Computed values

RPBE//rev-vdW-DF2 predicts that the elementary step cyclo[CH(O)CH2CHCHCHCH]* → cyclo[CCH2CH(O)CHCHCH]* + H* on the Mo(110) surface has an activation barrier from the adsorbed reactant of 0.63 eV.
DFT-r2SCAN gives a Ga atom (neighbours O at 1.82, 1.88 and 1.88 Å; H at 1.63 Å; nearest metal Zn at 3.15 Å; 1.63 Å from the defect) at an O vacancy holding one H (charge -1; as H on metal; the missing O was bonded to 2 Ga and 1 Zn; nearest metals Ga at 1.7 Å, Ga at 1.9 Å, Zn at 2.4 Å, Ga at 2.6 Å and Ga at 3.7 Å) in amorphous In-Ga-Zn oxide (In:Ga:Zn = 2:1:1) (remark: such values missed their lab check; a learned potential made the glass; the structure isn't a minimum in HSE06; metals trap two of the electrons, and in HSE06 such forms are almost never as stable as charge +1) a quadrupole coupling C_Q of ⁷¹Ga of -13.6 MHz and a field-gradient asymmetry η of 0.82.
DFT-r2SCAN predicts that a Ru substitutional on Te (Ru_Te) in alpha-TeO2 (remark: this charge state isn't settled) has a distance from the Ru atom to its nearest neighbour, O (charge +3) of 1.71 Å, a displacement of the Ru atom from the lattice site (charge +3) of 0.44 Å, a distance from the Ru atom to its nearest neighbour, O (charge +2) of 1.74 Å, a displacement of the Ru atom from the lattice site (charge +2) of 0.37 Å, a distance from the Ru atom to its nearest neighbour, O (charge +1) of 1.79 Å and a displacement of the Ru atom from the lattice site (charge +1) of 0.27 Å.
RPBE on PBEsol geometries predicts that Pd_Ru at an edge ⟨a⟩ dislocation with a prismatic glide plane in Ru (P63/mmc) (slip vector 1/3⟨11-20⟩, slip plane (1-100), dislocation line parallel to [0001], linear defect density 1 per 8.5 Å) (remark: the same calculation in r2SCAN missed its lab check in other metals) has a binding energy to the dislocation (positive if they attract) of 0.86 eV.
PBEsol on r2SCAN geometries predicts that Mo on Ru's site in amorphous Ru70Ta30 (mean over sites) (remark: not checked against measurements; a learned potential made the glass) has a substitution energy (against bulk Mo and bulk Ru) of 0.30 eV.
r2SCAN+rVV10 gives the reaction N-H* + HfI4 → N-HfI3* + HI on amorphous Si3N4 with 4.3 NH2 and 4.3 NH per nm² (1.16 nm² cell) (remark: its edge-sharing tetrahedra may be unusually reactive; one patch of a glass that a learned potential made; other bonds change too; the slab has a lower form) a length of the new Hf-N bond in the product of 2.01 Å.
RPBE on rescaled r2SCAN geometries predicts that an interstitial C atom (C_i) in TiAl3 intermetallic (I4/mmm) (in equilibrium with CH4 and H2 at 1 bar each, compound phases excluded) (remark: not checked against measurements) has a log10 of the solubility in C atoms per host atom (100 °C) of -15.3 and a log10 of the solubility in C atoms per host atom (400 °C) of -6.3.
DD-RSH-CAM predicts that an As substitutional on O (As_O) in YAG (Y3Al5O12) (Ia-3d) (remark: this method missed its lab check on levels) has a zero phonon line (hole capture at charge -1) of 5.09 eV, a relaxation energy (hole capture at charge -1) of 1.06 eV, a mean phonon energy (hole capture at charge -1) of 68 meV, a lower bound on the Huang Rhys factor (hole capture at charge -1) of 15.7, a classical barrier to nonradiative capture (hole capture at charge -1) of 3.81 eV and an emission peak if radiative (hole capture at charge -1) of 4.03 eV.
DFT-r2SCAN predicts that a Se substitutional on O (Se_O) in m-HfO2 (3-fold Hf-coordinated O site, mean distance 2.08 Å, total magnetic moment 1 μB for q = +3 and 0 μB for q = +2) (remark: it has rearranged away from the named sites; one charge is never the lowest (negative U); such values missed their lab check) has a relaxation energy (charge +3, from the geometry of charge +2) of 0.91 eV, a Huang Rhys factor (charge +3, from the geometry of charge +2) of 27, an effective phonon energy (charge +3, along the +3/+2 configuration coordinate) of 26 meV, a relaxation energy (charge +2, from the geometry of charge +3) of 0.98 eV, a Huang Rhys factor (charge +2, from the geometry of charge +3) of 34 and an effective phonon energy (charge +2, along the +3/+2 configuration coordinate) of 23 meV.
r2SCAN ΔSCF on r2SCAN+rVV10 geometries gives a surface Rh atom (bonded to 9 Rh, and to S of the adsorbate; 0.1 Å above the adsorbate-free surface's top heavy atom; one of 2 alike) beside reacted EtSH (split into C2H5S (on Rh) and H (on Rh)) on bare Rh(111) (coverage 1.01 per nm²) (remark: its lab check passed, but had no case like this; other products may be lower) a core-level Rh 3d5/2 binding energy (from the Fermi level, calibrated to one measured line) of 307.05 eV, a core-level Rh 3d5/2 binding-energy shift (relative to the substrate's own line) of -0.17 eV, an initial-state part of the Rh 3d5/2 shift (relative to the substrate's own line) of -0.32 eV and a final-state (screening) part of the Rh 3d5/2 shift (relative to the substrate's own line) of 0.15 eV.
optB88-vdW//r2SCAN+rVV10 predicts that an inhibitor layer of butanethiol (bound by BuSH → C4H9S* + ½ H2) on bare Co(0001) slab (1.47 nm² periodic slab model) (remark: r2SCAN+rVV10 missed its lab check on layers' densities and losses) has a reaction energy per added molecule (from 0 to 0.7 per nm²) of -1.96 eV, a reaction energy per added molecule (from 0.7 to 1.4 per nm²) of -1.95 eV, a reaction energy per added molecule (from 1.4 to 2 per nm²) of -2.00 eV, a reaction energy per added molecule (from 2 to 2.7 per nm²) of -2.07 eV, a reaction energy per added molecule (from 2.7 to 3.4 per nm²) of -1.78 eV and a reaction energy per added molecule (from 3.4 to 4.1 per nm²) of -1.92 eV.
DFT-r2SCAN predicts that a freestanding (110) thin film (t = 1.41 nm) of CuAl2 intermetallic (I4/mcm) (13 atomic planes, both surfaces truncated at the Al plane 1.35 Å above the next Al plane, current in the [001] direction at 300 K) (remark: not checked against measurements) has a ballistic conductance per width of 14.2 G₀/nm, a ballistic conductance per cross-sectional area of 0.781 ×10¹⁵ S/m², a ratio to the bulk's ballistic conductance per area of 0.701 and a ratio to the bulk's conductivity (at the same constant relaxation time) of 0.538.